- loss of one I atom from adsorbed MoO2I2 to the Mo(110) surface, leaving MoO2I* and I*, at a CO precoverage of 10.7 per nm², 1.12 nm² surface supercell: harmonic transition-state theory on rev-vdW-DF2 (remark: this method missed its lab check on clean surfaces' barriers; the layer rearranges into a higher form than its reference, and a lower one may exist; the barrier may be too high, as the path starts above the reactants' lowest state; the saddle has no imaginary mode on a rigid slab; may be too fast, as any rise to the separated fragments isn't counted) log10 of the rate constant of the forward reaction in s⁻¹ at 200 °C -2.3, log10 of the rate constant of the forward reaction in s⁻¹ at 300 °C 0.3, log10 of the rate constant of the forward reaction in s⁻¹ at 400 °C 2.1
- Al(CH2CHCH2)(CH3CH(CH2)CH3)2(ads) on Al-terminated Ni2Al3(10-11): rev-vdW-DF2 (remark: some starts fell apart, so it may be short-lived) ΔE_ZPE upon adsorption -0.06 eV, net Bader charge of the adsorbate -1.88 e, ΔWF on adsorption, 1.93 nm² per adsorbate -0.05 eV, largest harmonic frequency of the adsorbed species 3000 cm^-1
- first intermediate in the aqueous cleavage of the Ge-O bond of Ge(OH)F2-OSiH3 (a cluster model of SiGe's oxide) by H3PO4, 3 further explicit waters, etchant at 1 mol/L, associative path; at this point: adduct: ωB97M-V/SMD//B3LYP-D4 Wiberg bond order between the central Ge and the leaving O 0.75, IAO-derived charge of the germanium center 1.81 e, charge of the departing O atom in the intrinsic atomic orbital basis -0.97 e
- Si-O bond breaking by HF2⁻(aq) in SiO2 modeled as a Si(OSiH3)F2-OSiH3 cluster, cluster-continuum, 1 added explicit waters, etchant at 1 M, addition–elimination via an adduct: LC-ωPBE-D3(BJ)/SMD//B3LYP-D4 (remark: this method missed its lab check; with so few waters the barrier may be far off) ΔG‡ at 25 °C (maximum rise in G from the reactants or any prior minimum) 46.5 kJ mol⁻¹, log₁₀(k_TST/s⁻¹) per bond (25 °C, [etchant] = 1 M) 4.6